La<sub>2</sub>MgO<sub>4</sub> (No. 55) / HSE06 hybrid DFT / formation enthalpy -3.1 eV/atom
Zr<sub>2</sub>VMnGe<sub>2</sub> (No. 115) / a learned potential, on a structure that the potential relaxed and DFT didn't / volume of the MLFF-optimized structure without DFT optimization 16.64 Å3/atom / MLFF formation energy E<sub>form</sub> of the MLFF-optimised structure without DFT re-optimisation -0.666 eV/atom / machine-learned force field energy above the hull of competing phases (MLFF-optimised geometry, not optimised by DFT) 26 meV atom⁻¹